r2SCAN on r2SCAN+rVV10 geometries run on amorphous Si3N4 with 4.3 NH2 and 4.3 NH per nm², surface N atom (bonded to H and 2 Si, and to Si of the adsorbate; 1.0 Å below the adsorbate-free surface's top heavy atom) beside intact adsorbed SiH2I2, coverage 0.86 per nm² (remark: one small patch, and a learned potential made the glass; the surface is metastable, as it has a lower form; partly dissociated, with a bond stretched by over 18%) finished: Bader charge on N in the ground state = -2.04 e, final-state Bader charge of N, including the core-hole charge = -1.64 e
r2SCAN on r2SCAN+rVV10 geometries run on dried amorphous SiO2 substrate with exposed, strained silicon sites and 1.4 × 10¹⁴ free OH groups per cm², N atom (bonded to H, C and N) of intact adsorbed 1,2,4-triazole, surface coverage 0.69 nm⁻² (remark: one small patch, and a learned potential made the glass; the surface is metastable, as it has a lower form; less sure, as electrons probably drifted into a level that the hole pulls down) finished: final-state Bader charge of N, including the core-hole charge = -0.95 e, Bader electrons gained by the adsorbate upon core-hole creation (overestimates the charge transfer) = 0.14
r2SCAN on r2SCAN+rVV10 geometries run on bare Ru(0001) surface, N atom (in C8H24N4Ta; bonded to 2 C and Ta) of the adsorbed product of the step Ta(NMe2)5 → Ta(NMe2)4* + NMe2*, surface coverage 0.99 nm⁻² (remark: the product may have lower forms) finished: Bader charge on N in the ground state = -1.25 e
r2SCAN on r2SCAN+rVV10 geometries run on bare AlN(10-10), surface N atom (bonded to H and 3 Al; level with the adsorbate-free surface's top heavy atom) beside reacted EtOH (split into C2H5O (on Al) and H (on N)), coverage 1.08 per nm² (remark: other products may be lower) finished: Bader charge on N in the ground state = -2.04 e, final-state Bader charge of N, including the core-hole charge = -1.60 e
r2SCAN on r2SCAN+rVV10 geometries run on bare RuAl(110), N atom (bonded to 2 H and C, and to Ru of the surface) of intact adsorbed tBuNH2, coverage 1.00 per nm² finished: Bader charge on N in the ground state = -1.13 e, final-state Bader charge of N, including the core-hole charge = -1.24 e, Bader electrons gained by the adsorbate upon core-hole creation (overestimates the charge transfer) = 0.43
r2SCAN on r2SCAN+rVV10 geometries run on bare W(110) surface, N atom (bonded to 2 C and Si, and to W of the surface) of intact adsorbed SiMe3(NMe2), surface coverage 0.88 nm⁻² finished: Bader charge on N in the ground state = -1.46 e, final-state Bader charge of N, including the core-hole charge = -1.31 e, Bader electrons gained by the adsorbate upon core-hole creation (overestimates the charge transfer) = 0.42
r2SCAN on r2SCAN+rVV10 geometries run on hydroxylated monoclinic HfO2(001), with 7.6 bridging OH per nm², N atom (in C6H18N3Sn; bonded to 2 C and Sn; one of 2 alike) of the adsorbed product of the step O-H* + Sn(NMe2)4 → O-Sn(NMe2)3* + HNMe2, coverage 0.95 per nm² (remark: the product may have lower forms) finished: Bader charge on N in the ground state = -1.30 e, final-state Bader charge of N, including the core-hole charge = -1.19 e, Bader electrons gained by the adsorbate upon core-hole creation (overestimates the charge transfer) = 0.16, full span of initial-state N 1s XPS shifts within the set of like atoms (highest − lowest) = 0.29 eV
r2SCAN on r2SCAN+rVV10 geometries run on gaseous isopropylamine (iPrNH2), N atom (bonded to 2 H and C), gas phase, single molecule finished: Bader charge on N in the ground state = -1.17 e, final-state Bader charge of N, including the core-hole charge = -1.17 e